CH3CHCH2 adsorbed on Rh(211) by rev-vdW-DF2 → smallest bond length between C of the adsorbate and Rh of the surface 2.13 Å, longest intra-adsorbate C-H bond length 1.13 Å, longest C–C bond in the adsorbed species 1.50 Å